{"formula": "MgPSe3 on InSe", "xc": "r²SCAN+rVV10 with HSE06 band edges", "electron barrier from InSe into MgPSe₃ [eV]": 0.508}
{"formula": "1L-BiITe/1L-PbFI", "xc": "r²SCAN+rVV10 with HSE06 band edges", "electron barrier from PbFI into BiITe [eV]": -0.436}
{"formula": "1L-MoₓW₁₋ₓS₂ (x = 0.75)/1L-GaS", "xc": "r²SCAN+rVV10 with HSE06 band edges", "electron barrier from GaS into Mo₀.₇₅W₀.₂₅S₂ [eV]": -0.559}
{"formula": "1L-ZrS₂/1L-ZrSeS", "xc": "r²SCAN+rVV10 with HSE06 band edges", "electron barrier from ZrSeS into ZrS₂ [eV]": -0.138}